First-principles data

Formula & Space group & System & Theory & Remark & Result \\
\hline
PbTe$_3$ & P4/nmm, no. 129 & - & MACE-MPA-0 (machine-learned potential) & - & atomic volume 34.0 Å3/atom \\
Ti$_5$Ru$_3$Ga$_2$ & P3m1, no. 156 & - & PBEsol & - & atomic volume 15.2 Å3/atom \\
rubidium hexafluorouranate(IV) & P$\bar{6}$2m, No. 189 & - & PBEsol & without LO-TO splitting & top zone-centre optical mode 446 cm⁻¹ \\
Si$_2$HCl$_5$ & P2$_1$/c, no. 14 & +3.6% uniaxial strain along [001], other dimensions held & HSE06+D3 & - & mean distance to the closest neighbouring atom 1.894 angstrom; minimum first-shell coordination distance d$_{min}$ of Cl 2.031 angstrom; distance from Cl to its farthest first-shell neighbor 2.038 angstrom \\
Ti$_3$Te$_4$ & R$\bar{3}$m, no. 166 & - & r2SCAN+rVV10 & - & theoretical E$_{gap}$ 0.00 eV \\
In$_2$AuSb & Amm2, no. 38 & - & OFR2 & - & electronic density of states near the Fermi level (within about 0.2 eV) 0.361 states/eV per atom; average band velocity magnitude at E$_F$ 8.344 10⁵ m/s \\
Y$_2$NbVO$_8$ & I$\bar{4}$m2, no. 119 & +0.5% biaxial strain in the (110) plane & r2SCAN & - & ΔE vs. the undeformed cell 0.333 meV per atom; ⟨σ$_∥$⟩ (tension positive) 0.893 GPa \\
ZrSe$_3$ & Cmcm, no. 63 & - & SCAN+rVV10 & - & theoretical minimum vertical band gap 0.867 eV \\
zinc blende Si$_{0.5}$Ge$_{0.5}$ & - & +2% uniaxial strain along [001], other dimensions held & PBEsol & - & electron effective mass m* 0.27 mₑ \\
In$_3$AlP$_2$Sb$_2$ & P3m1, no. 156 & - & HSE06 & - & theoretical E$_{gap}$ 0.00 eV \\
Cu$_2$Cr$_2$O$_7$ & C2/m, no. 12 & - & PBEsol & - & atomic volume 12.5 Å3/atom \\
ScNbNi$_4$Al$_2$ & P$\bar{6}$m2, no. 187 & - & HSE06 & without LO-TO splitting & top zone-centre optical mode 367 cm⁻¹ \\